Computed values

Within DFT (PBEsol), a Hᵢ× center in alpha-cristobalite SiO₂ (supercell of 24 atoms, under oxygen-rich conditions) is found to have a formation enthalpy of 2.40 eV.
A neutral Ba vacancy (site 1 of 3) in Ba3CdF8 (Pm) (24-atom cell, from the pure elements) was studied in DFT (r2SCAN) (remark: doubtful: it includes the strain energy of another functional's geometry), where its formation enthalpy equals 13.65 eV.
A neutral Sn vacancy (site 1 of 2) in Sn3GeO8 (Immm) (24-atom cell, from the pure elements) was studied in PBE+D3 (remark: doubtful: it includes the strain energy of another functional's geometry), where its formation enthalpy equals 10.88 eV.
Within PET-OMat-S (machine-learned potential), a Hᵢ× center in C (Fmmm) (24-atom supercell, referenced to the pure elements) (remark: doubtful: it includes the strain energy of another functional's geometry) is found to have a formation enthalpy of 1.14 eV.